Simulation summary

crystal	case	theory	remark	log10 of an upper bound on the rate constant in cm³ molecule⁻¹ s⁻¹ (100 °C, high-pressure limit)	log10 of an upper bound on the rate constant in cm³ molecule⁻¹ s⁻¹ (200 °C, high-pressure limit)	log10 of an upper bound on the rate constant in cm³ molecule⁻¹ s⁻¹ (300 °C, high-pressure limit)	log10 of an upper bound on the rate constant in cm³ molecule⁻¹ s⁻¹ (400 °C, high-pressure limit)
vapor-phase ligand metathesis of TaH2F3 with BH3 giving TaH3F2 and BH2F	-	collision-limit rate theory on PBE0-D3(BJ)//ωB97X-D3(BJ)	not checked against measurements; no saddle was found, and the real rate may be far lower; the pair may be trapped as a complex	-10.6	-10.2	-9.9	-9.7
the gas-phase ligand exchange TiH3Br + AlH3 → TiH4 + AlH2Br	-	collision-limit rate theory on ωB97M-V//ωB97X-D3(BJ)	not checked against measurements; no saddle was found, and the real rate may be far lower; the pair may be trapped as a complex	-15.7	-14.4	-13.5	-12.8
vapor-phase ligand metathesis of CrO2Cl2 with AlI3 giving CrO2ClI and AlClI2	-	collision theory for hard spheres 5 Å across	not checked against measurements; no saddle was found, and the real rate may be far lower; a second search found a slower path, over a saddle	-9.7	-9.6	-9.6	-9.6
protolytic elimination of HCl from Sc(CH3O)Cl2 + CH3OH to form Sc(CH3O)2Cl in the gas phase	-	collision-limit rate theory on r²SCAN-D4//ωB97X-D3(BJ)	the same calculation in ωB97M-V missed its lab check on rates; no saddle was found, and the real rate may be far lower; the pair may be trapped as a complex	-14.1	-13.2	-12.6	-12.2
vapor-phase ligand metathesis of ZrF4 with GeH4 giving ZrHF3 and GeH3F	-	collision-limit rate theory on PW6B95-D3(BJ)//ωB97X-D3(BJ)	not checked against measurements; no saddle was found, and the real rate may be far lower	-31.4	-26.4	-23.2	-20.9
vapor-phase ligand metathesis of Hf(CH3)3Cl with Al(CH3)3 giving Hf(CH3)4 and Al(CH3)2Cl	-	collision-limit rate theory on PW6B95-D3(BJ)//ωB97X-D3(BJ)	not checked against measurements; no saddle was found, and the real rate may be far lower	-15.7	-14.3	-13.4	-12.8
gas-phase oxidative addition Ru(Me-amd)2(CO) + SiH2Cl2 → RuH(Me-amd)2(SiHCl2)(CO)	Me-amd: N,N'-dimethylacetamidinate	collision theory for hard spheres 5 Å across	not checked against measurements; no saddle was found, and the real rate may be far lower; may be far slower at low pressure	-9.6	-9.5	-9.5	-9.5
vapor-phase ligand metathesis of HfH3Cl with AlH3 giving HfH4 and AlH2Cl	-	collision-limit rate theory on PBE0-D3(BJ)//ωB97X-D3(BJ)	not checked against measurements; no saddle was found, and the real rate may be far lower; the pair may be trapped as a complex	-18.2	-16.3	-15.1	-14.2
abstraction by Br in the gas phase, Al(CH3CH(CH3)O)(CH3)2 + Br → Al(CH3CH(CH2)O)(CH3)2 + HBr	-	collision-limit rate theory on PW6B95-D3(BJ)//ωB97X-D3(BJ)	no saddle was found, and the real rate may be far lower; the pair may be trapped as a complex	-17.1	-15.1	-13.8	-12.9
protolytic elimination of HCl from Sn(OH)Cl + H2O to form Sn(OH)2 in the gas phase	-	collision-limit rate theory on r²SCAN-D4//ωB97X-D3(BJ)	the same calculation in ωB97M-V missed its lab check on rates; no saddle was found, and the real rate may be far lower	-18.7	-16.8	-15.5	-14.6
reaction Ir(hfac)(CO)2 + CH3OH → Ir(CH3O)(CO)2 + Hhfac in the gas phase	Hhfac: hexafluoroacetylacetone (enol), hfac: hexafluoroacetylacetonate	collision-limit rate theory on r²SCAN-D4//ωB97X-D3(BJ)	the same calculation in ωB97M-V missed its lab check on rates; no saddle was found, and the real rate may be far lower	-26.5	-22.5	-19.8	-18.0
the gas-phase ligand exchange TiH2Br2 + BH3 → TiH3Br + BH2Br	-	collision-limit rate theory on r²SCAN-D4//ωB97X-D3(BJ)	not checked against measurements; no saddle was found, and the real rate may be far lower; the pair may be trapped as a complex	-26.4	-22.6	-20.1	-18.4